W4Cu (No. 139) / EAM (force field) (remark: doubtful: it relaxed to a cell whose proportions differ from the given one's by over 8%) / elastic constant C44: 134.5 GPa / Poisson's ratio (Hill average): 0.289 / longitudinal speed of sound in a polycrystal: 5.011 km/s / transverse speed of sound in a polycrystal: 2.729 km/s / elastic Debye temperature: 364.5 K